Simulation summary

MnRuBr5 (space group C2/m) by r2SCAN+U+rVV10 -> crystallographic density Dx 4.90 g/cm3, energy above the convex hull of competing phases 22 meV atom⁻¹
CrNiLa2O6 (space group P63/mmc, #194) by r2SCAN+rVV10 -> net spin moment 0.4 μ_B/atom